First-principles data

wurtzstannite Cu2HgGeS4, +2.25% biaxial strain in the (010) plane, other dimensions held by HSE06 -> mean distance to the nearest neighbour 2.321 Å, shortest distance from Ge to its first shell of neighbours 2.250 Å, longest distance from Ge to its first shell of neighbours 2.262 Å
RhNi6Ag (space group P4/mmm), on the lattice of RhNi6Cu by GGA-PBEsol -> mean distance to the nearest neighbour 2.469 Å, mean distance from the Ag site to its 12 nearest neighbours 2.513 Å
ScHf2Ru9 (space group R-3m), on the lattice of ScHf2Fe9 by r²SCAN -> mean distance to the nearest neighbour 2.512 Å, mean distance from the Ru site to its first shell of neighbours 2.469 Å
Ti8Ir3Cu5 (space group P4mm), on the lattice of Ti8Co3Cu5 by r²SCAN -> mean distance to the nearest neighbour 2.553 Å, mean distance from the Ir site to its 14 nearest neighbours 2.783 Å
AuPbBi (space group P3m1), +2% biaxial strain in the (0001) plane, other dimensions held by r²SCAN -> mean distance to the nearest neighbour 2.880 Å, shortest distance from Au to its first shell of neighbours 2.840 Å, longest distance from Au to its first shell of neighbours 2.961 Å
PdAg2Se (space group Cmcm), on the lattice of PdAg2S by r²SCAN -> mean distance to the nearest neighbour 2.495 Å, mean distance from the Se site to its 6 nearest neighbours 2.541 Å
Pd6SiSb (space group P4/mmm), on the lattice of Ni6SiSb by GGA-PBEsol -> mean distance to the nearest neighbour 2.485 Å, mean distance from the Pd site to its 12 nearest neighbours 2.528 Å
Cd2OSe (space group P4/nmm), on the lattice of Ca2OSe by r²SCAN -> mean distance to the nearest neighbour 2.415 Å, mean distance from the Cd site to its first shell of neighbours 2.310 Å